Q: What does DFT-HSE06 give for the complex formed by a Si substitutional and a Be substitutional in carbon (Fd-3m) (spin-1/2 defect with charge -1 in a roughly C_3v configuration)?
A: The combined contribution of all beryllium atoms to the net spin magnetisation is 0.23 electrons, the combined contribution of all carbon atoms to the net spin magnetisation is 0.47 electrons and the combined contribution of all silicon atoms to the net spin magnetisation is 0.29 electrons.